DFT results

Q: What does DFT (r2SCAN) give for the Re_i defect in niobium disilicide (P6222) (remark: not checked against measurements)?
A: The dissolution energy of Re, referenced to bulk Re is 3.86 eV.